Computed values

* Bi2FeAlO6 (R3), +2.4% uniaxial strain along [1-100]: HSE06 (remark: not the ground state) net magnetic moment μ 0.50 Bohr magnetons per atom
* MnCr2VO8 (C2/m): r2SCAN net magnetic moment μ 0.67 Bohr magnetons per atom
* Mn6GaSn (P-6m2), spins alternating (0001) planes: MS2 net magnetic moment μ 0.07 Bohr magnetons per atom
* KNiF3 (I4/mcm): PBEsol+U (remark: not the ground state) net magnetic moment μ 0.40 Bohr magnetons per atom
* Mn2OTe (P3m1): r2SCAN net magnetic moment μ 2.25 Bohr magnetons per atom
* YCr3Fe9 (Imm2): PBE net magnetic moment μ 0.98 Bohr magnetons per atom
* Gd5Pd2In4 (Pbam): PBE+U net magnetic moment μ 3.37 Bohr magnetons per atom
* LiNiAlF6 (P321): PBE+U net magnetic moment μ 0.22 Bohr magnetons per atom